Calculated properties

Q: What does HSE06 give for LiEuLuS3 in C2/m?
A: The calculated E_g^dir is 0.97 eV.

Task: estimate the r2SCAN result for Ca3ScZr2As6 in C2/m.
Answer: electronic DOS at the Fermi energy 0.21 per eV per atom

Q: What does r2SCAN give for Zr6PtSn2 in P-62m?
A: The zz component of the Sn electric-field-gradient tensor in its principal axis system is 14.5 ×10²¹ V/m² and the Sn quadrupolar asymmetry parameter η_Q is 0.00.

Task: estimate the r2SCAN result for Ni7Pt5 in P1.
Answer: nearest-neighbour Ni–Pt distance 2.50 Å and nearest-neighbour spacing d(Ni–Ni) 2.55 Å